| Crystal | Symmetry | System | Functional | Remark | Result |
|---|---|---|---|---|---|
| tetragonal hafnium orthosilicate (HfSiO4) | I41/amd | Al substitutional on Si | r²SCAN with HSE06 band edges | further charges may be stable | transition level ε(0/−1) measured from the VBM 1.15 eV; transition level ε(0/−1) measured down from the CBM 6.09 eV |
| tetragonal Be1 Cd1 Te2 | I-42d | In substitutional on Cd | r²SCAN+rVV10 with HSE06 band edges | - | transition level ε(+1/0) measured from the VBM 1.77 eV; transition level ε(+1/0) measured down from the CBM 0.96 eV; transition level ε(0/−1) measured from the VBM 1.97 eV; transition level ε(0/−1) measured down from the CBM 0.76 eV |